Calculated properties

Ga2Cu3 in No. 12 by PBEsol → lowest ω_opt(Γ) (< 0 if imaginary) 118.3 cm^-1, EPC constant λ 0.306, electron mean free path λ (300 K) 15.80 nm
VTaB4 in No. 191, (1,1) superlattice by vdW-DF-cx → calculated energy gap 0.0 eV
SnCaN2 in No. 122 by r²SCAN+D3(BJ)-ATM (remark: without LO-TO splitting) → highest-frequency Γ mode without LO–TO splitting 674 cm^-1
Rh3RuMo2Si2 in No. 107 by vdW-DF2 → calculated energy gap 0.0 eV
Al9WNbTi in No. 42 by HSEsol → density of states within about 0.4 eV of the Fermi energy 0.150 states/eV per atom
AlTa3C in No. 63 by vdW-DF (remark: doubtful: it includes the strain energy of another functional's geometry) → formation energy -0.5 eV per atom
TiAlO3 in R-3, -0.5% biaxial strain in the (0001) plane by r²SCAN (remark: without LO-TO splitting) → highest-frequency Γ mode without LO–TO splitting 741 cm^-1
HfSc2ZnO6 in No. 148 by QSGW → calculated lowest direct bandgap 7.481 eV
GaRhS in No. 31, +2% strain along the [010] axis, no transverse cell relaxation by optB86b-vdW → calculated lowest direct bandgap 0.584 eV
Ti4Mg3 in P6/mmm, on the lattice of Ti4Al3 by r²SCAN (remark: without LO-TO splitting) → highest-frequency Γ mode without LO–TO splitting 539 cm^-1
AgLuFr2Br6 in No. 225 by rVV10 (remark: doubtful: it includes the strain energy of another functional's geometry) → formation energy -1.8 eV per atom
Cu2In4SbPTe4 in C222 by r²SCAN → average volume per atom 30 Å³/atom
Pb2AlNaO6 in No. 146, using the NaFePb2O6 cell parameters by r²SCAN (remark: without LO-TO splitting) → highest-frequency Γ mode without LO–TO splitting 598 cm^-1
La4Ni4As2SbP in Imm2 by PBEsol → formation energy -1.1 eV per atom
Cs2BrClF4 in No. 10 by PBEsol → formation energy -1.8 eV per atom
Zr4AuGe in I422 by PBEsol → elastic stiffness constant C33 161.4 GPa, elastic stiffness constant C44 66.23 GPa, isotropically averaged Drude plasma energy 3.041 eV, bare in-plane plasma frequency ωp,ab 2.925 eV, ωp ∥ c 3.259 eV, product of resistivity and electron mean free path, averaged over directions 13.40 10⁻¹⁶ Ω m²